Calculated properties

Compound, Symmetry, Functional, Remark, Result
Sr₂TiO₄(001) covered by BeTe(110), -, r2SCAN+rVV10, -, work of separation (WoS) 0.294 J m-2; shortest distance across the interface 3.41 angstrom; potential step due to the interface dipole 0.293 eV
ZrSe₂/PtTeSe vdW heterojunction, -, r2SCAN+rVV10 with HSE06 band edges, this method failed a lab check: barrier for holes, VBM of PtTeSe relative to ZrSe₂ 0.297 eV
"SrTa₂O₆(100) covered by TmOI(001), lattice match 2", -, r2SCAN+rVV10, -, work of separation (WoS) 0.270 J m-2; shortest distance across the interface 3.31 angstrom; potential step due to the interface dipole -0.0343 eV
cubic C(110) covered by FeAl₆(100), -, r2SCAN+rVV10, -, shortest distance across the interface 1.99 angstrom
Al₂O₃ covered by Ru₃Ir, -, r²SCAN, a learned potential made the glass; this method failed a lab check: effective work function on HfO₂, effective workfunction Φ_eff 4.52 eV
BiClTe on MgAl2Se4, -, r2SCAN+rVV10 with HSE06 band edges, -, CBM of BiClTe relative to MgAl₂Se₄ -1.14 eV
Pr(0001) covered by Cu₃Al(001), -, r2SCAN+rVV10, -, work of separation (WoS) 2.77 J m-2; shortest distance across the interface 2.75 angstrom; contact potential difference Φ(Cu₃Al) − Φ(Pr) 1.40 eV
In(101)/Zr-ended CaZrO₃(010) (orthorhombic perovskite type), -, r2SCAN+rVV10, -, interface spacing 2.57 angstrom
monoclinic BiVO₄(010) covered by Mo₃Ge(100), -, r2SCAN+rVV10, this method failed a lab check: work of separation, work of separation (WoS) 1.93 J m-2
Pm-3n W(110) on Ia-3 Lu2O3(110), -, r2SCAN+rVV10 with HSE06 band edges, this method failed a lab check: a barrier's change between two metals on one substrate, φBn 1.73 eV; φBp 3.98 eV
F-43m InP(110) on P42/mnm RuIn3(101), -, r2SCAN+rVV10 with HSE06 band edges, -, VBM of InP relative to RuIn₃ -0.351 eV; CBM of InP relative to RuIn₃ 0.472 eV
intermetallic Zr₂Fe₃Ga, "P6₃/mmc, hexagonal", r²SCAN, -, maximum local magnetic moment 2.45 μ_B; saturation magnetisation μ_0M_s 0.00 T; magnitude of the spin polarisation of the Fermi-level density of states 0.00 %; E(lowest non-FM order) − E(FM) -22 meV per magnetic atom
HfSe₃/WSi₂N₄ vdW heterojunction, -, r2SCAN+rVV10 with HSE06 band edges, -, CBM of HfSe₃ relative to WSi₂N₄ -1.71 eV
Mg₂Ir₅AlB₂ (magnesium iridium aluminum boride), "P4/mbm, tetragonal", r²SCAN, -, work of adhesion Wad on Cu(111) (r2SCAN) 2.97 J m-2; wetting ratio Wad/2γ with Cu(111) (r²SCAN) 0.946
VN(100)/Sb₂TeSe₂(0001), -, r2SCAN+rVV10 with HSE06 band edges, this method failed a lab check: a barrier's change between two metals on one substrate, φBp 0.732 eV
Pb₂ZrTiO₆(100) [perovskite (110)]/Cu₂CdSiTe₄(110), -, r2SCAN+rVV10 with HSE06 band edges, -, VBM of Pb₂ZrTiO₆ relative to Cu₂CdSiTe₄ -2.02 eV
NiF₂(101)/CaMgC₂O₆(101̄1), -, r2SCAN+rVV10 with HSE06 band edges, -, VBM of NiF₂ relative to CaMgC₂O₆ 0.165 eV; CBM of NiF₂ relative to CaMgC₂O₆ -1.04 eV
SiO₂ covered by NbV, -, r2SCAN with HSE06 band edges, a learned potential made the glass; doubtful, φBp 5.33 eV
Cmcm LaRh(010) on Pm-3m SrTiO3(100), -, r2SCAN+rVV10, -, shortest distance across the interface 2.69 angstrom; potential step due to the interface dipole -1.25 eV
AlAs(110) covered by InTe(100), -, r2SCAN+rVV10, -, shortest distance across the interface 2.61 angstrom; potential step due to the interface dipole -0.332 eV
SnS(100) covered by ThSe(100), -, r2SCAN+rVV10, this method failed a lab check: work of separation, work of separation (WoS) 0.584 J m-2
I4/m Ta4N5(001) on Fdd2 TiP2S6(110), -, r2SCAN+rVV10, -, shortest distance across the interface 2.50 angstrom; potential step due to the interface dipole -2.37 eV
monolayer antimonene/Co(0001), -, r2SCAN+rVV10 with HSE06 band edges, "this method failed a lab check: a barrier's change between two contacts, against spectra", φBn 0.778 eV; φBp 0.692 eV
SrO(100)/SrSe(100), -, r2SCAN+rVV10 with HSE06 band edges, -, VBM of SrO relative to SrSe -0.270 eV; CBM of SrO relative to SrSe 1.57 eV